MgRuRhSi (space group F-43m, no. 216) by GGA-PBEsol => atomic volume 13.0 Å³ per atom
CaZnO2 (space group P3121) by GGA-PBEsol (remark: doubtful) => orientationally averaged effective hole mass (harmonic average) 3.494 m_e
ordered MgPbS0.5Se1.5 (space group P3m1, no. 156), on the lattice of Mg2Hg2SSe3 by GGA-PBEsol => frequency of the lowest Γ-point optical mode (negative values denote imaginary frequencies) -36.52 cm-1
ScIrGa2 (space group Cmcm, no. 63) by HISS => frequency of the lowest Γ-point optical mode (negative values denote imaginary frequencies) 77.50 cm-1